Computed values

Formula & System & Theory & Remark & Result \\
\hline
hydroxylated bixbyite In2O3(111), with 3.4 bridging OH per nm² & reaction O-H* + (O)2InMe* → (O)3In* + CH4 (later ligand exchange; following O-H* + InMe3 → O-InMe2* + CH4 and then O-H* + O-InMe2* → (O)2InMe* + CH4; the grafted In is bonded to three O of the surface), 1.78 nm² cell & RPBE//r²SCAN+rVV10 & not checked against measurements & reaction energy to the separated products at the best site found 2.33 eV \\
reaction H$_2$* + I* → HI* + H* on Mo(110) precovered with 6.2 I per nm² & A = 1.12 nm² & optB88-vdW//rev-vdW-DF2 & not checked against measurements & reaction energy relative to isolated adsorbed species, without coadsorbate interactions 1.13 eV \\